Computed values

InSb (F-43m) with Be replacing 3.12% of the In atoms (4.5×10²⁰ cm⁻³), periodically repeated neutral impurity, at the pure host's r2SCAN+rVV10 lattice constants, SOC not included by DFT-r2SCAN (remark: not checked against measurements) => Fermi level below the valence band edge (undoped host with as many holes in rigid bands) 0.200 eV, density of states at the Fermi level (undoped host with as many holes in rigid bands) 3.6e+21 per eV per cm³
Ge:Zn (Fd-3m, [Zn] = 6.8×10²⁰ cm⁻³, 1.56% of Ge sites), regularly spaced neutral dopants, constrained to the pristine r2SCAN cell, no SO coupling, CBM assigned to the L point by LAK on r2SCAN geometries (remark: not checked against measurements; the Fermi level is uncertain) => Fermi level below the valence band edge 0.438 eV, Fermi level below the conduction band edge 1.056 eV
V-doped 2H-MoTe₂ (P63/mmc) with 4.17% of Mo sites substituted (5.4×10²⁰ cm⁻³), non-SOC calculation, bulk layered phase, ordered array of charge-neutral dopants, undoped lattice constants from r2SCAN+rVV10 by r2SCAN on r2SCAN+rVV10 geometries (remark: not checked against measurements) => Fermi level below the valence band edge (undoped host with as many holes in rigid bands) 0.139 eV, density of states at the Fermi level (undoped host with as many holes in rigid bands) 8.1e+21 per eV per cm³
SiGe (F-43m) with V replacing 3.12% of the Si atoms (7.3×10²⁰ cm⁻³), long-range-ordered alloy, regularly spaced neutral dopants, constrained to the pristine r2SCAN cell, no SO coupling by DFT-r2SCAN (remark: not checked against measurements) => Fermi level below the valence band edge (undoped host with as many holes in rigid bands) 0.296 eV, density of states at the Fermi level (undoped host with as many holes in rigid bands) 4e+21 per eV per cm³
ZnTe (F-43m) with N replacing 3.12% of the Te atoms (5.6×10²⁰ cm⁻³), periodically repeated neutral impurity, at the pure host's r2SCAN+rVV10 lattice constants, SOC not included by LAK on r2SCAN geometries (remark: not checked against measurements) => Fermi level below the valence band edge (undoped host with as many holes in rigid bands) 0.161 eV, density of states at the Fermi level (undoped host with as many holes in rigid bands) 5.2e+21 per eV per cm³
GaP (F-43m) with Mg on 6.25% of the Ga sites (1.5×10²¹ cm⁻³), periodic array of neutral dopants, at the undoped r2SCAN lattice, no spin-orbit coupling by TASK on r2SCAN geometries (remark: not checked against measurements) => Fermi level below the valence band edge (undoped host with as many holes in jellium) 0.353 eV
InAlP₂ in space group P-4m2 doped to 1.4×10²¹ cm⁻³ with Ge on the P sublattice (6.25% of sites), long-range-ordered alloy, regularly spaced neutral dopants, constrained to the pristine r2SCAN cell, no SO coupling by DFT-r2SCAN (remark: not checked against measurements) => Fermi level below the valence band edge (undoped host with as many holes in jellium) 0.293 eV
2H-MoS2 (P63/mmc) with N on 1.56% of the S sites (5.8×10²⁰ cm⁻³), bulk layered crystal, periodic array of neutral dopants, at the undoped r2SCAN+rVV10 lattice, no spin-orbit coupling by r2SCAN on r2SCAN+rVV10 geometries (remark: not checked against measurements) => Fermi level below the valence band edge 0.231 eV, Fermi level below the conduction band edge 1.174 eV